{"formula": "ferroelectric orthorhombic hafnium oxide", "case": "Ti_Hf center, charge -1, spin 1/2, about C1 symmetry", "xc": "HSE06", "remark": "the electron may be partly the host's own", "net spin on all the Hf atoms [electrons]": 0.02, "net spin on all the O atoms [electrons]": 0.07, "net spin on all the Ti atoms [electrons]": 0.91}